DFT results

NiAgAl (Cmcm); hybrid DFT (HSE06) (remark: doubtful: it relaxed to a cell whose proportions differ from the given one's by over 8%); calculated band gap E_g: 0.0 eV
CoRu7 (Fm-3m); DFT (r2SCAN); incompressibility: 325 GPa
SbAsN6 (R3), uniaxial strain ∥ [11-20]: +1.5%; PET-OMAD-S (machine-learned potential); E_strain: 0.539 meV/atom; axial stress under uniaxial loading (tensile positive): 1.095 GPa
LaScP2 (P4/mmm); hybrid DFT (HSE06); elastic stiffness c33: 191.0 GPa; elastic stiffness c44: 44.31 GPa; Poisson's ratio from the Hill-averaged bulk and shear moduli: 0.228; v_L (polycrystal): 6.032 km/s; shear sound speed (polycrystalline): 3.579 km/s; Debye characteristic temperature from elastic data: 411.5 K